alpha-quartz GeO2 in #152, point defect Mg(Ge), net magnetization 0 μB (q = 0), 1 μB (q = -1), metastable geometry for q = 0 / DD-r2SCAN (remark: it has rearranged away from the named sites; a lower electronic state was found; one vibration describes it poorly; such values missed their lab check) / Huang Rhys factor (charge 0, from the geometry of charge -1): 65 / effective phonon energy (charge 0, along the 0/-1 configuration coordinate): 45 meV / effective phonon energy (charge -1, along the 0/-1 configuration coordinate): 17 meV
InGaZnO4 in #10, (F(i) + F(i)) complex, ordered-cation model, N↑ − N↓ equivalent to 0 μB at q = 0 and 1 μB at q = -1, q = 0 not in its lowest-energy configuration but a metastable one / DD-r2SCAN (remark: a lower electronic state was found; it has rearranged away from the named sites; one charge is never the lowest (negative U); one vibration describes it poorly; such values missed their lab check) / Huang Rhys factor (charge 0, from the geometry of charge -1): 78 / effective phonon energy (charge 0, along the 0/-1 configuration coordinate): 31 meV / effective phonon energy (charge -1, along the 0/-1 configuration coordinate): 51 meV
m-HfO2, (C(O) + V(O)) complex, 4-fold Hf-coordinated O site (mean distance 2.20 Å) and 3-fold Hf-coordinated O site (mean distance 2.08 Å), total magnetic moment 0 μB for q = +2 and 1 μB for q = +1, metastable configuration for q = +1 / r2SCAN (remark: it has rearranged away from the named sites; one charge is never the lowest (negative U); one vibration describes it poorly; from an extrapolated curve; such values missed their lab check) / Huang Rhys factor (charge +1, from the geometry of charge +2): 35
alpha-quartz SiO2, point defect B(i), net magnetization 1 μB (q = +2), 0 μB (q = +1), metastable geometry for q = +1 / HSE06 (remark: one charge is never the lowest (negative U); one vibration describes it poorly; such values missed their lab check) / Huang Rhys factor (charge +2, from the geometry of charge +1): 72 / effective phonon energy (charge +2, along the +2/+1 configuration coordinate): 41 meV / Huang Rhys factor (charge +1, from the geometry of charge +2): 71 / effective phonon energy (charge +1, along the +2/+1 configuration coordinate): 31 meV / emission width at 0 K (electron capture at charge +2): 0.55 eV
zinc-blende GaAs in F-43m, S on As's site next to a vacancy of As, net spin 1 μB at charge +1 and 0 μB at charge 0 / HISS (remark: one charge is never the lowest (negative U); one vibration describes it poorly; from an extrapolated curve; such values missed their lab check) / Huang Rhys factor (charge +1, from the geometry of charge 0): 68
alpha-Al2O3, point defect Ta(i), μ_tot(q = +4) = 1 μB, μ_tot(q = +3) = 0 μB / r2SCAN (remark: the same atoms are lower as another defect; an unsure charge correction; one vibration describes it poorly; such values missed their lab check) / Huang Rhys factor (charge +4, from the geometry of charge +3): 33 / effective phonon energy (charge +4, along the +4/+3 configuration coordinate): 33 meV / Huang Rhys factor (charge +3, from the geometry of charge +4): 43 / effective phonon energy (charge +3, along the +4/+3 configuration coordinate): 51 meV / emission width at 0 K (electron capture at charge +4): 0.59 eV / emission width at 0 K (hole capture at charge +3): 0.59 eV
4H-SiC in P63mc, Al on Si's site next to interstitial F, on the hexagonal site of Si, net spin 0 μB at charge 0 and 1 μB at charge -1, in a metastable form at charge 0 / HISS (remark: one charge is never the lowest (negative U); one vibration describes it poorly; such values missed their lab check) / Huang Rhys factor (charge 0, from the geometry of charge -1): 61 / effective phonon energy (charge 0, along the 0/-1 configuration coordinate): 36 meV / effective phonon energy (charge -1, along the 0/-1 configuration coordinate): 44 meV
diamond cubic Si in Fd-3m, In on Si's site next to interstitial O, net spin 1 μB at charge 0 and 0 μB at charge -1 / HISS (remark: the pair isn't bound at some charges; one vibration describes it poorly; such values missed their lab check) / Huang Rhys factor (charge 0, from the geometry of charge -1): 15 / effective phonon energy (charge 0, along the 0/-1 configuration coordinate): 23 meV / Huang Rhys factor (charge -1, from the geometry of charge 0): 16 / effective phonon energy (charge -1, along the 0/-1 configuration coordinate): 26 meV / emission width at 0 K (electron capture at charge 0): 0.11 eV / emission width at 0 K (hole capture at charge -1): 0.11 eV
cubic ZnSe, point defect As(Se), μ_tot(q = +1) = 0 μB, μ_tot(q = 0) = 1 μB / HSE06 (remark: one vibration describes it poorly; from an extrapolated curve; such values missed their lab check) / Huang Rhys factor (charge +1, from the geometry of charge 0): 24
wurtzite GaN in P63mc, vacancy of Ga next to interstitial F, net spin 0 μB at charge -2 and 1 μB at charge -3 / r2SCAN (remark: a lower electronic state was found; one charge is never the lowest (negative U); one vibration describes it poorly; from an extrapolated curve; such values missed their lab check) / Huang Rhys factor (charge -3, from the geometry of charge -2): 110
ordered Hf0.5Zr0.5O2 in #7, point defect N(i), μ_tot(q = +1) = 0 μB, μ_tot(q = 0) = 1 μB / r2SCAN (remark: one vibration describes it poorly; from an extrapolated curve; such values missed their lab check) / Huang Rhys factor (charge 0, from the geometry of charge +1): 110
zinc-blende ZnS in F-43m, interstitial H, net spin 0 μB at charge +1 and 1 μB at charge 0 / HSE06 (remark: a lower electronic state was found; one charge is never the lowest (negative U); one vibration describes it poorly; such values missed their lab check) / Huang Rhys factor (charge +1, from the geometry of charge 0): 120 / effective phonon energy (charge +1, along the +1/0 configuration coordinate): 27 meV / effective phonon energy (charge 0, along the +1/0 configuration coordinate): 27 meV